According to GGA-PBEsol, ZnCdMg<sub>2</sub>S<sub>4</sub> (space group Cm) has an effective mass of electrons of 0.19 m_0.
According to r²SCAN+D3(BJ), a sheet of AsSeCl (space group C2/m) (3 layers) has an effective mass of electrons of 0.70 m_0.
According to DFT-LDA, Pb<sub>2</sub>SBr<sub>2</sub> (space group Cmcm) has an effective mass of electrons of 0.32 m_0.
According to MS0, a 2D slab of AuI (space group C2/m) (1L nanosheet) has an effective mass of electrons of 1.12 m_0.
According to SG4, a 2D slab of TaNaBr<sub>6</sub> (space group C2/m) (1L nanosheet) (remark: doubtful) has an effective mass of electrons of 1.67 m_0.
According to AM05, Al<sub>2</sub>InAs<sub>3</sub> (space group Cc) has an effective mass of electrons of 0.08 m_0.
According to HSE, BaPtO3 (space group P63mc) (remark: doubtful) has an effective mass of electrons of 1.48 m_0.
At the GGA-PBEsol level, Bi<sub>2</sub>PtCs<sub>2</sub> (space group Cmcm) shows an effective mass of electrons of 0.18 m_0.
At the r²SCAN+rVV10 level, a 2D slab of Pt<sub>3</sub>Hf<sub>2</sub>S<sub>7</sub>Se<sub>3</sub> (space group Cm) (1L nanosheet) shows an effective mass of electrons of 0.51 m_0.
According to LAK, CrFrSe<sub>2</sub> (space group R-3m) has an effective mass of electrons of 0.40 m_0.
According to AM05, MgS (space group Cm) has an effective mass of electrons of 0.26 m_0.
At the MS1 level, a sheet of WMoTe4 (space group Cmm2) (2 layers) shows an effective mass of electrons of 0.38 m_0.